First-principles data

aqueous [WO(C6H4O2)(OH)2(H2O)], octahedral, singlet, ligand bound by 2 phenolic O; ligand, in any protonation state: catecholate
functional: B3LYP-D4/C-PCM with 12 explicit outer waters
mean bond length from W to the ligand's phenolic O: 2.022 Å
mean bond length from W to oxo: 1.727 Å
mean bond length from W to hydroxide: 1.870 Å
mean bond length from W to water: 2.311 Å
number of hydrogen bonds donated to the outer waters: 4
number of hydrogen bonds accepted from the outer waters: 4

aqueous species WO2(C6H4O2)(OH)(H2O)⁻, octahedral, singlet, ligand bound by 2 phenolic O; ligand, in any protonation state: catecholate
functional: B3LYP-D4/C-PCM with 12 explicit outer waters
mean bond length from W to the ligand's phenolic O: 2.055 Å
mean bond length from W to oxo: 1.755 Å
mean bond length from W to hydroxide: 1.941 Å
mean bond length from W to water: 2.372 Å
number of hydrogen bonds donated to the outer waters: 3
number of hydrogen bonds accepted from the outer waters: 5